Computed values

ordered Na$_{0.75}$Li$_{0.25}$BeSb (I4mm, No. 107); MGGAC; electron effective mass: 0.34 mₑ